α-cristobalite SiO2(101) with 4.9 single silanols per nm², Sb atom (in C10H28GeO2SbSi2; bonded to 2 Si and Ge) of the adsorbed product of the step O-Ge(OEt)3* + Sb(SiMe3)3 → O-Ge(OEt)2(Sb(SiMe3)2)* + SiMe3(OEt) (earlier: Ge(OEt)4 binds at O-H and loses OEt as EtOH), coverage 0.61 per nm² / PBEsol ΔSCF on r²SCAN+rVV10 geometries (remark: not checked against measurements; the product may have lower forms; less sure, as electrons probably drifted into a level that the hole pulls down) / core-level Sb 3d5/2 binding-energy shift (relative to Sb bonded to 3 Si in gaseous Sb(SiMe3)3): 1.01 eV